| crystal | symmetry | functional | computed E_gap [eV] |
|---|---|---|---|
| ordered MgSiAs1.5P0.5 | C2 | HSE06 | 1.8 |